First-principles data

GGA-PBEsol gives the band of the N-C stretch of CH2 bonded to C and N (mixed with the N-C stretch of CH3 bonded to N; skeletal bend at Si bonded to N and three Si; one mode per cell) at the reacting site after the step Si-H* + Hf(NEtMe)4 → Si-NEtMe* + HfH(NEtMe)3 on Si(100)-(2×1), with one H on each dimer atom (1.2 nm² cell) (remark: the product may have lower forms) a harm. freq. of 1181 cm^-1.
PBEsol at r2SCAN's lattice gives the (B_{Si}–V_{O}) defect complex in quartz (SiO2) (P3221) (charge +1, C1 symmetry, local vibrational mode: the 3rd highest of 4, in a phonon gap) (remark: its lab check passed, but had no case like this) a harm. freq. of 910 cm^-1.